First-principles data

[PET-MAD-S 1.6+D3(BJ) (machine-learned potential)] ordered WS0.5Se1.5 in P3m1, no. 156, under biaxial strain of +0.75% in the (0001) plane: energy relative to the unstrained cell = 1.783 meV/atom, mean in-plane stress, positive in tension = 1.880 GPa
[r2SCAN+D3(BJ)] BiSbTe3 in P3m1, no. 156, uniaxially strained by +4.5% along [11-20], zero transverse strain: energy relative to the unstrained cell = 14.31 meV/atom, uniaxial stress, positive in tension = 2.900 GPa
[MACE-MPA-0 (machine-learned potential)] TiCoCu2 in P4mm, +1% biaxial strain in the (001) plane: energy relative to the unstrained cell = 1.639 meV/atom, mean in-plane stress, positive in tension = 2.084 GPa
[MACE-MPA-0 (machine-learned potential)] ordered Hf0.25Ti0.75Si in Pm, no. 6, under biaxial strain of +2% in the (001) plane: energy relative to the unstrained cell = 9.255 meV/atom, mean in-plane stress, positive in tension = 4.751 GPa
[GFN1-xTB (tight binding)] ordered In0.25Ga0.75N in P3m1, no. 156, uniaxially strained by -1.6% along [0001]: energy relative to the unstrained cell = 1.817 meV/atom, uniaxial stress, positive in tension = -2.620 GPa
[EAM (force field)] AuPd in R-3m, no. 166, (10-10) plane strained biaxially by +3.6%, remaining dimensions unchanged: energy relative to the unstrained cell = 43.19 meV/atom, mean in-plane stress, positive in tension = 10.95 GPa
[DFT (PBEsol)] Sn3STe2 in P-3m1, -2% uniaxial strain along [0001]: energy relative to the unstrained cell = 1.599 meV/atom, uniaxial stress, positive in tension = -0.885 GPa
[CHGNet 0.3.0 (machine-learned potential)] SnGe2SiO8 in P-1, +1% biaxial strain in the (001) plane: energy relative to the unstrained cell = 1.877 meV/atom, mean in-plane stress, positive in tension = 2.967 GPa
[PET-OMat-S (machine-learned potential)] Sn2CdO5 in Cmcm, no. 63, (001) plane strained biaxially by -4.5%, remaining dimensions unchanged: energy relative to the unstrained cell = 64.69 meV/atom, mean in-plane stress, positive in tension = -17.48 GPa
[CHGNet 0.3.0 (machine-learned potential)] AgKBr2 in P-3m1, no. 164, under biaxial strain of -1.5% in the (0001) plane: energy relative to the unstrained cell = 0.952 meV/atom, mean in-plane stress, positive in tension = -0.329 GPa
[DFT (PBEsol)] TaV2MoCN3 in P3m1, -2.4% biaxial strain in the (0001) plane (remark: doubtful: it includes the strain energy of another functional's geometry): energy relative to the unstrained cell = 8.174 meV/atom
[DFT (PBEsol)] HfSSe, 2D slab, biaxially strained in plane by +2.4%: energy relative to the unstrained cell = 11.93 meV/atom, mean in-plane stress, positive in tension = 1.997 N/m
[PET-MAD-S 1.6 (machine-learned potential)] NaIO2F2 in Cmcm, no. 63, (010) plane strained biaxially by +2.4%, remaining dimensions unchanged: energy relative to the unstrained cell = 4.740 meV/atom, mean in-plane stress, positive in tension = 1.882 GPa
[DFT (PBEsol)] ordered W0.75Mo0.25O3 in P4/mmm, no. 123, under biaxial strain of +1.2% in the (110) plane: energy relative to the unstrained cell = 4.991 meV/atom, mean in-plane stress, positive in tension = 5.048 GPa
[PET-MAD-S 1.6 (machine-learned potential)] SnNi2Nb8Si in P422, no. 89, under biaxial strain of +0.75% in the (110) plane: energy relative to the unstrained cell = 1.585 meV/atom, mean in-plane stress, positive in tension = 1.999 GPa
[PET-OMAD-S (machine-learned potential)] CuAgO2 in C2/m, no. 12, under biaxial strain of -1% in the (001) plane: energy relative to the unstrained cell = 1.047 meV/atom, mean in-plane stress, positive in tension = -1.347 GPa
[GFN1-xTB (tight binding)] ordered Si0.5Sn0.5 in Cm, no. 8, uniaxially strained by -3% along [010]: energy relative to the unstrained cell = 5.389 meV/atom, uniaxial stress, positive in tension = -1.864 GPa
[PET-OMat-S (machine-learned potential)] quartz (SiO2) in P3121, no. 152, under biaxial strain of -1.2% in the (0001) plane: energy relative to the unstrained cell = 1.187 meV/atom, mean in-plane stress, positive in tension = -1.204 GPa
[DFT (PBEsol)] Ru2CoHf3B3 in Amm2, no. 38, under biaxial strain of +2% in the (100) plane (remark: doubtful): energy relative to the unstrained cell = 13.95 meV/atom
[SevenNet-l3i5 (machine-learned potential)] Ga3Co in P42/mnm, no. 136, uniaxially strained by -1% along [100]: energy relative to the unstrained cell = 0.414 meV/atom, uniaxial stress, positive in tension = -0.818 GPa
[DFT (PBEsol)] half-Heusler NiLuSb, under biaxial strain of +2.4% in the (111) plane: energy relative to the unstrained cell = 13.76 meV/atom, mean in-plane stress, positive in tension = 4.553 GPa
[DFT (r2SCAN)] WIn6O12 in R-3, no. 148, uniaxially strained by -1% along [11-20]: energy relative to the unstrained cell = 0.695 meV/atom, uniaxial stress, positive in tension = -1.618 GPa
[rigid-ion Morse (force field)] ordered Mg0.75Zn0.25O in R3m, no. 160, (0001) plane strained biaxially by +2%, remaining dimensions unchanged: energy relative to the unstrained cell = 9.255 meV/atom, mean in-plane stress, positive in tension = 7.457 GPa
[MACE-MPA-0+D3(BJ) (machine-learned potential)] Ag2S in Cmcm, +1.5% uniaxial strain along [100] (remark: doubtful: it relaxed to a cell whose proportions differ from the given one's by over 8%): energy relative to the unstrained cell = 0.907 meV/atom, uniaxial stress, positive in tension = 1.005 GPa
[DFT (PBE)] ordered Sn0.5Ge0.5O2 in Cmmm, no. 65, under +3.6% shear between [001] and [010]: energy relative to the unstrained cell = 3.157 meV/atom, shear stress = 2.485 GPa
[DFT (LDA)] Ga5AlN6 in P31m, +4.5% biaxial strain in the (0001) plane: energy relative to the unstrained cell = 58.67 meV/atom, mean in-plane stress, positive in tension = 17.35 GPa
[PBE+D3(BJ)] ordered W0.5Mo0.5S2 in P-6m2, no. 187, under biaxial strain of +3% in the (0001) plane: energy relative to the unstrained cell = 26.14 meV/atom, mean in-plane stress, positive in tension = 7.887 GPa
[DFT (PBE)] Ti2HfBa3O9 in Pmm2, no. 25, uniaxially strained by +1.6% along [010]: energy relative to the unstrained cell = 2.276 meV/atom, uniaxial stress, positive in tension = 3.412 GPa
[rev-vdW-DF2] AlB2N3 in Cm, no. 8, under +3.6% shear between [010] and [100]: energy relative to the unstrained cell = 1.966 meV/atom, shear stress = 2.001 GPa
[vdW-DF-cx] alpha-HgI2 in P42/nmc, +2.4% biaxial strain in the (001) plane (remark: doubtful: it relaxed to a cell whose proportions differ from the given one's by over 8%): energy relative to the unstrained cell = 1.890 meV/atom, mean in-plane stress, positive in tension = 0.284 GPa
[MACE-MPA-0 (machine-learned potential)] InN, under biaxial strain of -1.5% in the (11-20) plane: energy relative to the unstrained cell = 4.278 meV/atom, mean in-plane stress, positive in tension = -2.812 GPa
[PET-OMat-S (machine-learned potential)] Ru8Nb4TaTi3 in P4mm, no. 99, under biaxial strain of +1% in the (100) plane: energy relative to the unstrained cell = 3.258 meV/atom, mean in-plane stress, positive in tension = 3.402 GPa